When Hg6Cd2Se3STe4 (Pm) is calculated with TM (remark: doubtful: it includes the strain energy of another functional's geometry), the mixing energy relative to Hg3CdSe2Te2 and Hg3CdS2Te2 in the R3m structure is -2.743 meV/atom.
When Hg6Cd2SeS3Te4 (Pm) is calculated with DFT-PBEsol, the mixing energy relative to Hg3CdSe2Te2 and Hg3CdS2Te2 in the R3m structure is -2.395 meV/atom.